Simulation summary

| Crystal | Space group | System | Method | Remark | Result |
|---|---|---|---|---|---|
| L21 Ru2TiGe | - | (110)-oriented surface, film thickness 10.6 Å | r2SCAN | - | density of states within about 0.2 eV of the Fermi energy 0.423 states/eV per atom |
| CaAuGa | - | (100) film, about 8 Å thick (on the ordered crystal's own axes), with Y for the outermost Ca | OFR2 | - | density of states within about 0.2 eV of the Fermi energy 0.600 states/eV per atom |
| Co2RuTa | I4/mmm | (100)-oriented surface, film thickness 9.2 Å | HSE06 | - | density of states within about 0.2 eV of the Fermi energy 0.633 states/eV per atom |
| AlGa3Ba | I4mm | (100)-oriented surface, film thickness 6.8 Å | N12 | - | density of states within about 0.2 eV of the Fermi energy 0.572 states/eV per atom |
| SnNi2LaP | P4/nmm | (100)-oriented surface, film thickness 8.5 Å | PBEsol | - | density of states within about 0.2 eV of the Fermi energy 0.729 states/eV per atom |
| AlV2C | - | slab cut parallel to the (11-20) plane, ~7 Å thick, indexed on the ordered crystal's axes | LDA | - | density of states within about 0.2 eV of the Fermi energy 0.777 states/eV per atom |
| Ga5Ti2 | P4/mbm | (100)-oriented surface, film thickness 13.6 Å | v2-sregTM | - | density of states within about 0.2 eV of the Fermi energy 0.798 states/eV per atom |
| AuPt2Ru | R-3m | - | PBEsol | - | density of states within about 0.2 eV of the Fermi energy 1.027 states/eV per atom; Fermi-surface average of vF 4.262 10⁵ m/s; G_Hill 80.32 GPa; Young's modulus (Voigt–Reuss–Hill average) 218.5 GPa; elastic constant C11 417.6 GPa; elastic constant C12 206.2 GPa |
| Y3ScIr4 | P4/mmm | (110) surface, 11.6 Å film | vdW-DF2 | doubtful | density of states within about 0.2 eV of the Fermi energy 0.835 states/eV per atom |
| GaInAuCa | Cmc2_1 | (110)-oriented surface, film thickness 8.3 Å | PBEsol | doubtful | density of states within about 0.2 eV of the Fermi energy 0.443 states/eV per atom |
| PtNi2CuAl4 | P4mm | (110) surface, 8.2 Å film | r2SCAN | - | density of states within about 0.2 eV of the Fermi energy 0.441 states/eV per atom |
| BaZn2Al5 | Immm | (100) surface, 10.6 Å film | r2SCAN | - | density of states within about 0.2 eV of the Fermi energy 0.345 states/eV per atom |